At the r2SCAN meta-GGA level, hexagonal WC [P-6m2] shows a root-mean-square displacement of tungsten along the c axis at 298 K of 0.033 Å, an rms displacement of W perpendicular to c at 298 K of 0.036 Å, a root-mean-square displacement of carbon along the c axis at 298 K of 0.052 Å and an rms displacement of C perpendicular to c at 298 K of 0.054 Å.
According to r2SCAN meta-GGA, Na5SnP3 [#14] has a 1D u_rms(Na) at 0 K of 0.076 Å, a 1D u_rms(Sn) at 0 K of 0.039 Å and a 1D u_rms(P) at 0 K of 0.057 Å.
According to r2SCAN meta-GGA, Mg2VO3(PO4) [Cm] has a refractive index for light polarized along the b axis of 1.770, a refractive index n for polarisation along θ = 11° from z, φ = 0° from x of 1.793 and a refractive index n for polarisation along θ = 79° from z, φ = 180° from x of 1.874.
According to r²SCAN + spin-orbit coupling, Ag2GaAlTe4 [I-4] has an undoped conductivity σ along lattice vector a divided by scattering time τ at 600 K of 9.2e-05 ×10¹⁸ per Ω m s, an undoped conductivity σ along lattice vector a divided by scattering time τ at 900 K of 0.0057 ×10¹⁸ per Ω m s, a c-axis electrical conductivity per relaxation time σ/τ of the undoped material at 600 K of 9.8e-05 ×10¹⁸ per Ω m s and a c-axis electrical conductivity per relaxation time σ/τ of the undoped material at 900 K of 0.0057 ×10¹⁸ per Ω m s.